Calculated properties

half-Heusler LaPtBi; RPBE; formation energy: -1.04 eV/atom
NiZn3 (Pm-3m, #221), fixed NiPt3 cell; PET-OMat-S (machine-learned potential); compression modulus: 70 GPa